Calculated properties

alpha-GaN, nearest-neighbor As_N–Fe_Ga pair, charge 0, spin 5/2, about C3v symmetry, nucleus: As with 3 Ga at 2.27 Å and 1 Fe at 2.30 Å, part of the defect, 2.3 Å from the atom with the most spin by PBEsol on HSE06 geometries (remark: the isotropic part lacks core polarization; in a test radical the isotropic part was over 25% off the all-electron value) => ⁷⁵As isotropic hfcc 68.9 MHz, ⁷⁵As anisotropic hyperfine constant b (A∥ = a + 2b) 7.82 MHz
reaction Rh(CH2CHCHCH2)(Cp)* → Rh(CH2CHCHCH2)* + (Cp)* on Rh(111) precovered with 1.9 (Cp) per nm², 1.57 nm² cell by harmonic transition-state theory on r2SCAN+rVV10//rev-vdW-DF2 (remark: the same calculation in rev-vdW-DF2 missed its lab check on clean surfaces' barriers; an adsorbate's ring lies on the surface, and has nearly left its metal; an adsorbed state may be short-lived; no saddle, as the path falls straight to the products; the slab's lower magnetic state isn't used; may be too fast, as any rise to the separated fragments isn't counted) => log₁₀ of the forward rate constant k_f (s⁻¹) at 200 °C 13.0, log₁₀ of the forward rate constant k_f (s⁻¹) at 300 °C 13.1, log₁₀ of the forward rate constant k_f (s⁻¹) at 400 °C 13.1
clean Ir(111), band of the antisymmetric Ir-O stretch of O bonded to three Ir (2 modes per cell) at the reacting site after the step MoO2Cl2 → MoOCl2* + O*, 1.0 nm² cell by rev-vdW-DF2 (remark: such values missed their lab check in r2SCAN+rVV10; the product may have lower forms) => intensity-weighted band center in the harmonic approximation 350 cm⁻¹
SiIN(CH3)2 adsorbed on tetragonal MoSi2(110) with mixed Mo/Si termination by rev-vdW-DF2 (remark: an adsorbate has partly split; some starts fell apart, so it may be short-lived) => closest N(ads)–Mo(surf) contact 2.25 Å, d_min(Si_ads-Si_surf) 2.36 Å, closest Si(ads)–Mo(surf) contact 2.85 Å, closest I(ads)–Mo(surf) contact 2.80 Å, intra-adsorbate C–N bond length 1.48 Å, intra-adsorbate N–Si bond length 1.90 Å
AlCu (C2/m, No. 12), nearest-neighbor F_i–V_Cu pair, vacancy on the 2a Cu site, cell with β = 125° by RPBE + defect scattering theory (remark: not checked against measurements) => direction-averaged residual resistivity per atomic percent in the dilute limit 9.04 μΩ cm per at.%
amorphous In-Zn oxide (In:Zn = 1:3), O atom (bonded to 5 Zn; to 4 Zn without the defect; 3.17 Å from the defect) at interstitial H (charge -1; as H on metal; nearest metals Zn at 1.6 Å, Zn at 2.4 Å, Zn at 2.4 Å, Zn at 2.7 Å and Zn at 3.2 Å) by r2SCAN meta-GGA (remark: not checked against measurements; a learned potential made the glass; usually not the lowest form at this charge; includes a lasting rearrangement of the glass; without the cell's charged background, about 0.2 eV higher per unit of positive charge; with the core hole its sign may differ) => O 1s BE shift (initial state only) vs. mean O BE of the defect-free film 0.17 eV, O 1s BE shift (initial state only, same atom, defective minus pristine) 0.09 eV
layered hexagonal (held flat) AlN with Mg on 12.5% of the cation sites and Hf on 12.5% of the cation sites, with the dopants filling adjacent basal planes in turn, stress-free, Al36Mg6Hf6N48 cell by r2SCAN+rVV10 => effective CN of N 4.7, mean bond distance of N to its bonded neighbours 1.997 Å
the reaction Al(CH3CH(CH2)CH3)2(hfac)* → Al(CH3CH(CH2)CH3)2* + hfac* on Al/Cu-terminated θ-CuAl2(101), hfac: hexafluoroacetylacetonate by harmonic transition-state theory on RPBE//rev-vdW-DF2 (remark: the surface itself rearranges; DFT didn't follow the whole path; the reactant is unbound in this method, so this means little) => log₁₀ of the forward rate constant k_f (s⁻¹) at 200 °C 8.1, log₁₀ of the forward rate constant k_f (s⁻¹) at 300 °C 9.3, log₁₀ of the forward rate constant k_f (s⁻¹) at 400 °C 10.1
HfO2 (Pca21), Si on Hf's site, net spin 0 μB at charge 0 and 1 μB at charge -1, in a metastable form at charge 0 by HISS (remark: such values missed their lab check) => vertical absorption energy for exciting an electron from the defect at charge -1 to the conduction band 3.71 eV, vertical optical emission energy, defect to valence band, charge -1 before capture 3.25 eV
the reaction Ni(CH2CHCH2)(Cp)* → Ni(Cp)* + CH2CHCH2* on Ni/Si-terminated NiSi(010) (axes b < a < c) by RPBE//rev-vdW-DF2 => activation energy (E_a) relative to the adsorbed reactant state 0.03 eV, TS energy vs. gas-phase reactant -0.59 eV
B1 MgO, Hg_Mg, charge +2, spin 1, about Oh symmetry by HSE06 hybrid DFT => sum of Hg atomic spin populations 0.39 electrons, sum of Mg atomic spin populations -0.01 electrons, sum of O atomic spin populations 1.62 electrons
amorphous Ga-Zn oxide (Ga:Zn = 1:1), Ga atom (bonded to 4 O at 1.81 to 1.87 Å), defect-free, quenched sample 6 by r2SCAN with semicore states (remark: such values missed their lab check; a learned potential made the glass) => gallium-71 quadrupolar coupling C_Q 14.8 MHz
H3PO4-mediated Si–N bond breaking with H3O⁺ participation in the Si(NH2)F2-N(SiH3)2 cluster model of SiN_x in aqueous media, 3 further explicit waters, etchant at 1 mol/L, its parts already together, associative path by ωB97M-V/C-PCM//B3LYP-D4 (remark: this method missed its lab check) => Gibbs energy change ΔG for forming the prereaction complex from the separated reactants at 25 °C 16.9 kJ mol⁻¹, Gibbs free energy of the first intermediate (adduct) relative to the separated reactants at 25 °C -14.2 kJ mol⁻¹, G(TS2) − ΣG(isolated reactants) for the Si–O bond-forming step at 25 °C -8.9 kJ mol⁻¹, ΔG(IM2) relative to isolated reactants (adduct, T = 25 °C) -23.9 kJ mol⁻¹, G_rel of the 3rd TS (H transfer, T = 25 °C, zero at separated reactants) 6.4 kJ mol⁻¹, Gibbs free energy of the third intermediate (adduct) relative to the separated reactants at 25 °C -42.7 kJ mol⁻¹
amorphous InGaZnO4 of low density (5.24 g/cm³), O atom (bonded to 1 In, 1 Ga and 1 Zn; 3.07 Å from the defect) at an O vacancy with one H 2.6 Å away (charge -1; as H on metal; the missing O was bonded to 2 In and 2 Zn; the metals nearest to the vacant site are In at 1.6 Å, In at 2.0 Å, Zn at 2.2 Å, Zn at 2.3 Å and Ga at 3.4 Å) by LAK on r2SCAN geometries (remark: such values missed their lab check; a learned potential made the glass; metals trap two of the electrons, and in HSE06 such forms are almost never as stable as charge +1) => electric quadrupole coupling constant C_Q of the O-17 nucleus -4.28 MHz
Rh_Si in IrSi(011) (Si termination, depth 2.7 Å), axes b < a < c by RPBE on rescaled rev-vdW-DF2 geometries (remark: the same calculation in rev-vdW-DF2 missed its lab check on pure metals; a whole plane shifted sideways, so it may depend on the slab's size; reference state: a whole plane shifted sideways, so it may depend on the slab's size) => E_seg (vs. equivalent site 4.5 Å deep, negative when this site is preferred) 0.30 eV
hydroxylated wurtzite-phase ZnO(10-10) carrying 3.0 terminal and 3.0 bridging OH with 3.0 co-adsorbed H2O per nm², surface O atom (bonded to H and Zn, and to Al of the adsorbate; accepting an H bond from O; 0.1 Å above the adsorbate-free surface's top heavy atom) beside the adsorbed product of the step O-H* + AlMe3 → O-AlMe2* + CH4, coverage 0.75 per nm² by HSE06 ΔSCF on r2SCAN+rVV10 geometries (remark: its lab check passed, but had no case like this; the product may have lower forms) => O 1s binding energy (referenced to the vacuum level of the adsorbate-free surface, calibrated to one measured line) 537.20 eV, O 1s core-level shift with respect to the substrate line 2.25 eV
AlN (F-43m, No. 216), in shear on (111) along [11-2], other stresses relaxed by GGA-PBEsol (remark: not checked against measurements) => engineering shear strain γ at the ideal shear strength 35 %
gaseous SeCl(NiPr2)⁻, doublet, in loosely held pieces, anion of: chloro(diisopropylamido)selenium by ωB97X-D3(BJ) => Se Hirshfeld charge -0.13 e, Cl Hirshfeld charge -0.74 e, Hirshfeld atomic spin population of selenium 0.56, Hirshfeld atomic spin population of chlorine 0.00
amorphous In2O3, O atom (bonded to 4 In; 3.86 Å from the defect) at interstitial H (charge -1; as a hydroxyl; nearest metals In at 2.6 Å, In at 2.7 Å, In at 2.7 Å, In at 2.9 Å and In at 2.9 Å) by r2SCAN meta-GGA (remark: such values missed their lab check; a learned potential made the glass; metals trap two of the electrons, and in HSE06 such forms are almost never as stable as charge +1; includes a lasting rearrangement of the glass) => electric quadrupole coupling constant C_Q of the O-17 nucleus 1.42 MHz, asymmetry parameter η of the electric field gradient tensor 0.78
cubic CdTe, Ru_i by r2SCAN+rVV10 => d_min(Ru–Te), q = +1 2.81 Å, d_min(Ru–Cd), q = 0 2.63 Å
regular Hf atom (as a self-trapping site) near the interface of amorphous HfO2 on amorphous InGaZn4O7, 3.4 Å into the amorphous HfO2 from interface 2, at a site bonded to 6 O by HSE06 hybrid DFT (remark: one site in one model) => net spin magnetic moment in charge state 0 0.00 μB
Al3Ru2 (I4/mmm, No. 139), Rh diffusion by exchange with a vacancy, starting from Rh on Al's site and a vacancy of Al, whose lowest pair has Rh moved to Ru's site by RPBE on r2SCAN geometries (remark: not checked against measurements; the host rearranges differently round the pair and the lone vacancy) => solute–vacancy binding enthalpy at 0 K (positive when the pair is bound) 0.70 eV
Ti at the Σ5 (210)/[001] symmetric tilt GB in body-centred cubic W, one solute atom per 0.90 nm² by r2SCAN meta-GGA (remark: this method missed its lab check) => impurity segregation energy from substitutional solution in bulk tungsten, energetically most favourable site (negative if bound) -0.09 eV
the sublimation Yb2(C5H5)4(NH2)2(s) → Yb2(C5H5)4(NH2)2(g), molecular crystal, space group I222 by rev-vdW-DF2 (remark: this method missed its lab check on differences between like compounds; probably too high, as the crystal has no thermal expansion or disorder) => entropy of sublimation at 298 K and 1 bar 219 J/(mol K)
monoclinic (P21/c) ZrO2 with Sr on 3.12% of the cation sites, compensating vacancies on 1.56% of the O sites and uncompensated vacancies on 1.56% of the O sites, stress-free, one quasi-random Zr31SrO62 cell by r2SCAN meta-GGA (remark: not checked against measurements) => average clamped static dielectric constant 20.3, orientationally averaged ε_∞ 5.02, lowest principal static dielectric constant at constant strain 16.7, intermediate principal value of the clamped static dielectric tensor 21.4, largest principal static dielectric constant at fixed strain 22.9
a-ZrO2/a-Al2O3 stack, O atom (bonded to 2 Zr at 1.97 to 2.00 Å with an angle of 142°; 5.4 Å from the defect's centre; 5.1 Å into the amorphous ZrO2 from the other interface) at an O vacancy (charge 0; 1.8 Å into the amorphous ZrO2 from the interface) in a stack by PBEsol ΔSCF on HSE06 geometries (remark: atoms' shifts narrowly missed their lab check; one small model of the interface) => O 1s CLS vs. the same atom with the defect absent -0.07 eV, initial-state part of the defect-induced O 1s BE shift (same atom, with vs. without the defect) -0.02 eV, core-hole screening contribution to the O 1s shift with respect to the same atom in the absence of the defect -0.05 eV
single Ga atom on free-standing monolayer 1H-MoSe2 with a V_MoSe3 vacancy complex (one Mo and three neighbouring Se, cut from the upper face) by HSE06+rVV10 on r2SCAN+rVV10 geometries (remark: not checked against measurements; a trap on the path costs more to leave; from below, a trap on the path costs more to leave; leaving the opening costs more) => top-to-bottom penetration barrier (E_b) from the as-landed adsorbed state 0.21 eV, E_b(bottom→top) through the sheet, referenced to the landing site 0.12 eV
Hf (P63/mmc, No. 194), Li impurity by optB86b-vdW on r2SCAN geometries (remark: the same calculation in r2SCAN missed its lab check on differences between solutes) => Q_vac (equilibrium, from the most stable site) 3.15 eV
additional F atom in a-Ru80P20, mean over cells, without zero-point energy by PBEsol on rescaled r2SCAN geometries (remark: not checked against measurements; a most stable site has a host atom moved to another place, and a lower one may have been missed; a learned potential made the glass) => absorption energy per atom at the most stable site relative to F2 gas -0.54 eV
interstitial Rh atom in hydrogenated amorphous silicon containing 10 at.% hydrogen, charge -1, Fermi level at mid-gap, mean over cells' lowest sites by r2SCAN meta-GGA (remark: not checked against measurements; a learned potential made the glass; the glass settled further in some cells) => dissolution energy relative to bulk Rh -1.60 eV, dissolution energy with respect to a free Rh atom -7.00 eV
thermal atomic layer deposition of Pt on Pt(111) using Pt(CH2CHCH2)2, O2 and NH3, pulsed in that order, doses: 10 Pa for 2 s then 100 Pa for 10 s then 100 Pa for 10 s, with 5 s purges by a mean-field microkinetic model on r2SCAN+rVV10//rev-vdW-DF2 (worse than guessing on published processes) (remark: this model missed its lab check; the precursor already loosens a ligand as it lands; the model has no sink for the precursor's carbon, so any that stays limits growth; self-limited growth; growth that counts as self-limited may still rise with the dose) => net Pt deposition per ALD cycle at 300 °C 15 atoms/nm², net Pt deposition per ALD cycle at 400 °C 7.6 atoms/nm²
polar orthorhombic (Pca21) ZrO2 with Sc on 12.5% of the cation sites and compensating vacancies on 3.12% of the O sites, (001) film at -2% biaxial strain, one quasi-random Zr28Sc4O62 cell, single domain, axis 1 the long one and 3 along the polarization as counted from fluorite by r2SCAN+rVV10 (remark: the polar phase is strongly distorted) => e33 (clamped-ion) 0.52 C m⁻², internal-strain part of the piezoelectric stress constant e33 1.54 C m⁻², clamped-ion elastic constant C33 470 GPa